Calculated properties

When an O vacancy near the a-Al2O3/ZnO(11-20) interface (1.3 Å into the amorphous Al2O3 from interface 2, at a site bonded to 2 Al + 1 Zn) is calculated with TASK (remark: one site in one model; one charge is only metastable; a lower structure may be missing; the same calculation in HSE06 missed its lab check), the +2/0 CTL relative to the ZnO VBM is 2.97 eV.